Computed values

compound, symmetry, system, theory, result
Y₅Co₄Al₃, #6, -, r2SCAN, enthalpy of formation -0.24 eV per atom
Cu₂ZnSnTe₂Se₂, #5, -, HSE06, calculated E_g^dir 0.60 eV
olivine-type Mg₂SiS₄, -, -, r2SCAN+rVV10, shear modulus μ 34 GPa; Young modulus 87 GPa
Ra₄CuAsS₃, #194, "neutral sulfur vacancy, in the sulfur-rich limit", r2SCAN, formation energy E_f 4.93 eV
Ca₃MgSb₂N₆, #12, -, HSE06, calculated bandgap 2.86 eV
(100)-oriented NbSiSb surface, #129, slab: large, RPBE, E_ads(O) from RPBE -0.91 eV
(0001)-oriented Sc₅AgPb₃ surface, #193, -, r2SCAN, γ_surf 1.01 J m⁻²
SrGa2(SeO3)4, P-1, -, DD-RSH-CAM with spin-orbit coupling, calculated minimum direct energy gap less the fundamental gap with the dielectric-dependent range-separated hybrid DD-RSH-CAM 0.04 eV